First-principles data

crystal	system	theory	remark	result
low-density non-crystalline InGaZnO4 (mass density 5.53 g/cm³)	O atom (bonded to 1 In, 1 Ga and 1 Zn at 1.80 to 2.14 Å), melt-quench model no. 1, without defects	r2SCAN with semicore states	such values missed their lab check; a learned potential made the glass	electric quadrupole coupling constant C_Q of the O-17 nucleus 5.02 MHz
amorphous oxide of Ga and Zn in the atomic ratio 1:5	O atom (bonded to 1 Ga and 2 Zn; 2.90 Å from the defect) (the higher in coupling of 2 such) at an O vacancy holding one H (charge -1; as H on metal; the missing O was bonded to 1 Ga and 2 Zn; nearest metals Zn at 1.8 Å, Zn at 2.1 Å, Zn at 2.7 Å, Zn at 2.7 Å and Ga at 2.9 Å)	HSE06 on r2SCAN geometries	such values missed their lab check; a learned potential made the glass; metals trap two of the electrons, and in HSE06 such forms are almost never as stable as charge +1; the sign means little, as η is near 1	electric quadrupole coupling constant C_Q of the O-17 nucleus 4.67 MHz
amorphous oxide of In and Ga in the atomic ratio 3:1	O atom (bonded to 2 In and 1 Ga; to 3 In and 1 Ga without the defect; 2.05 Å from the defect) at an O vacancy (charge 0; the missing O was bonded to 4 In; nearest metals In at 1.9 Å, In at 2.1 Å, In at 2.3 Å, In at 3.0 Å and Ga at 3.2 Å)	DFT (r2SCAN)	such values missed their lab check; a learned potential made the glass; it may ionize in a larger cell	electric quadrupole coupling constant C_Q of the O-17 nucleus 3.26 MHz; asymmetry parameter of the nuclear quadrupole interaction 0.37
amorphous In-Ga-Zn oxide (In:Ga:Zn = 4:2:3)	O atom (bonded to 1 In, 1 Ga and 1 Zn; 3.49 Å from the defect) at interstitial H (charge -1; as H on metal; nearest metals In at 1.8 Å, Zn at 1.8 Å, Ga at 2.8 Å, In at 2.9 Å and Zn at 3.0 Å)	HSE06 on r2SCAN geometries	such values missed their lab check; a learned potential made the glass; usually not the lowest form at this charge	electric quadrupole coupling constant C_Q of the O-17 nucleus 5.50 MHz
amorphous In-Ga oxide (In:Ga = 1:5)	O atom (bonded to 3 Ga; 2.92 Å from the defect) at an O vacancy (charge +2; the missing O was bonded to 3 Ga; nearest metals Ga at 2.0 Å, Ga at 2.2 Å, Ga at 2.3 Å, Ga at 3.2 Å and Ga at 3.9 Å)	HSE06 on r2SCAN geometries	such values missed their lab check; a learned potential made the glass	electric quadrupole coupling constant C_Q of the O-17 nucleus 5.68 MHz
am-Ga2O3	O atom (bonded to 3 Ga at 1.81 to 1.91 Å), melt-quench model no. 1, without defects	r2SCAN with semicore states	such values missed their lab check; a learned potential made the glass	electric quadrupole coupling constant C_Q of the O-17 nucleus 5.70 MHz
amorphous oxide of In and Ga in the atomic ratio 1:1	O atom (bonded to 2 In and 2 Ga; 3.01 Å from the defect) at an O vacancy holding one H (charge -1; as H on metal; the missing O was bonded to 1 In and 2 Ga; nearest metals Ga at 1.9 Å, Ga at 2.0 Å, In at 2.2 Å, In at 3.1 Å and Ga at 3.2 Å)	HSE06 on r2SCAN geometries	such values missed their lab check; a learned potential made the glass; it may ionize in a larger cell; metals trap two of the electrons, and in HSE06 such forms are almost never as stable as charge +1	electric quadrupole coupling constant C_Q of the O-17 nucleus 3.34 MHz
amorphous oxide of In and Zn in the atomic ratio 2:1	O atom (bonded to 1 In and 3 Zn; 3.85 Å from the defect) at interstitial H (charge +1; as a hydroxyl; nearest metals Zn at 2.3 Å, In at 2.6 Å, In at 2.6 Å, Zn at 2.6 Å and In at 2.9 Å)	HSE06 on r2SCAN geometries	such values missed their lab check; a learned potential made the glass	electric quadrupole coupling constant C_Q of the O-17 nucleus -2.93 MHz